At the r2SCAN+U level, NiC2O4 (space group P21/c) shows a maximum on-site magnetic moment of 1.70 μB, a spontaneous magnetization of 0.00 T and an energy by which FM order is favored over the best competing order of -18 meV per magnetic atom.